Simulation summary

At the LC-ωPBE-D3(BJ)/SMD//B3LYP-D4 level, the hydrolysis of the Si–O bond in SiH(OSiH3)2–OSiH3 (hydrogen silsesquioxane cluster model) in water (pure water, 3 explicit water molecules added, via the associative pathway) (remark: this method missed its lab check) shows a Gibbs energy of the reactant complex relative to the separated reactants (25 °C) of 28.5 kJ/mol, a Gibbs energy of the first transition state relative to the separated reactants (Si-O forms, 25 °C) of 61.7 kJ/mol, a Gibbs energy of the first intermediate relative to the separated reactants (adduct, 25 °C) of 59.8 kJ/mol, a Gibbs energy of the second intermediate relative to the separated reactants (adduct, 25 °C) of 85.5 kJ/mol and a Gibbs energy of the product complex relative to the separated reactants (25 °C) of 31.2 kJ/mol. At the r²SCAN+rVV10 level, a vacancy of P beside a vacancy of P across the layer in free-standing monolayer phosphorene shows a most stable charge with Fermi level in mid gap of 0.00 e. According to r²SCAN+rVV10, a free-standing (100) slab of tetragonal (P42/nmc) ZrO2 with 8 cation layers (3.6 × 3.6 × 5.2 Å cell setting, -1.5% equibiaxial strain, adsorbate-free) (remark: not checked against measurements; the film left that phase as it relaxed, and what it became depends on the search) has a spacing between cation layers 1 and 2 (counted from the surface, mean of both faces) of 1.228 Å, a spacing between cation layers 2 and 3 (counted from the surface, mean of both faces) of 2.452 Å, a spacing between cation layers 3 and 4 (counted from the surface, mean of both faces) of 1.400 Å and a spacing between cation layers 4 and 5 (counted from the surface, mean of both faces) of 2.316 Å. According to r²SCAN+rVV10//rev-vdW-DF2, the surface reaction AlH(CH3)2(a) → AlH(CH3)(a) + CH3(a) on Al-terminated RuAl(100) with Ru preadsorbed at 22.3 atoms nm⁻² (lateral cell area: 1.07 nm²) (remark: the same calculation in rev-vdW-DF2 missed its lab check on clean surfaces' barriers; a bond is so stretched that an adsorbate may be little more than its pieces; the program warned about an electronic state; an adsorbed state may be short-lived; it may split as it lands; the barrier may be far too high, as the path may not begin at the reactant's lowest pose; the layer is metastable; further bonds break past the saddle) has an activation barrier from the adsorbed reactant of 0.43 eV. According to HSE06 on r²SCAN geometries (VASP), interstitial helium at an extrinsic stacking fault (ESF) on the (111) plane of Ge (No. 227) (q = 0) (remark: not checked against measurements) has a segregation energy (on the lowest site in or beside the fault, negative if bound) of -0.273 eV. At the DFT (r2SCAN) level, C on O's site next to Lu on Hf's site in monoclinic HfO2 (P21/c) (charge 0, at a 3-fold site of O, C1 symmetry, atom: the defect's C, with 1 O and 2 Hf as neighbours) shows a single-atom (Einstein) wavenumber (stiffest axis, with all other atoms held) of 799 cm-1, a single-atom (Einstein) wavenumber (middle axis, with all other atoms held) of 555 cm-1 and a single-atom (Einstein) wavenumber (softest axis, with all other atoms held) of 371 cm-1. According to DFT (r2SCAN), H interstitial in amorphous In-Ga-Zn-O (In:Ga:Zn = 10:1:1) (sample #2 (177 atoms), Fermi level at the CBM, relative to ½H2) (remark: a learned potential made the glass; not checked against measurements) has a formation energy at the most stable site (charge +1) of -1.74 eV and a formation energy at the most stable site (charge -1, counting only the hydride at -1) of 1.02 eV. According to DFT (r2SCAN), an O atom (bonded to 1 In, 1 Ga and 1 Zn; 3.38 Å from the defect) at an O vacancy holding one H (charge +1; as H on metal; the missing O was bonded to 1 In, 1 Ga and 1 Zn; nearest metals Ga at 1.8 Å, In at 2.1 Å, Zn at 2.5 Å, Ga at 2.8 Å and Zn at 3.4 Å) in amorphous mixed oxide of indium, gallium and zinc in the atomic proportions 1:2:1 (remark: not checked against measurements; a learned potential made the glass; without the cell's charged background, about 0.2 eV higher per unit of positive charge; with the core hole its sign may differ) has an initial-state O 1s binding-energy shift (relative to its element's mean in the defect-free film) of -0.42 eV and an initial-state O 1s binding-energy shift (relative to the same atom without the defect) of 0.01 eV.